First-principles data

According to mBEEF, LaAg₂Au₂ in Immm, orthorhombic has a density of states within about 0.4 eV of the Fermi level of 0.412 states/eV per atom. According to DD-r2SCANH, KI₂ in R-3m, rhombohedral has a calculated smallest direct gap of 2.928 eV.